- wurtzite AlN (P63mc), Ca on Al's site next to Ti on Al's site, charge +1, spin 1/2, about C1 symmetry, nucleus: Ti with 4 N at 1.85 to 1.93 Å, part of the defect, 4.76 Å from the atom with the most spin: PBEsol on HSE06 geometries (remark: not checked against measurements; the sign means little, as η is near 1) quadrupole coupling constant eQV_zz/h for titanium-47 -19.2 MHz